Ge$_3$B$_4$O$_8$S$_4$ (space group P1); DFT (PBE); net moment: 0.00 μB per atom
LaPtBe (space group I4$_1$md); r2SCAN meta-GGA; net moment: 0.00 μB per atom
CoF$_3$ (cobaltic fluoride) (space group R$\bar{3}$c); r2SCAN+rVV10; net moment: 0.00 μB per atom
MnNi3Be4 (space group P4/mmm); r2SCAN+rVV10; net moment: 0.00 μB per atom
Mn$_2$Co$_2$RhSb (space group P4/nmm); r2SCAN meta-GGA; net moment: 1.67 μB per atom
TiNb$_3$WC$_5$ (space group R3m); DFT (PBE); net moment: 0.00 μB per atom
Sr$_3$Cr$_{10}$O$_{16}$ (space group P2$_1$/m); r2SCAN+U (remark: the magnetic order is undecided); net moment: 0.00 μB per atom
Pt4Sn6Bi3Sb3 (space group R3); r2SCAN meta-GGA; net moment: 0.00 μB per atom